monoclinic HgAlW<sub>2</sub>O<sub>8</sub> in #15 by DFT (PBEsol) -> ⟨d⟩ from the Hg site to its 6 NNs 2.436 Å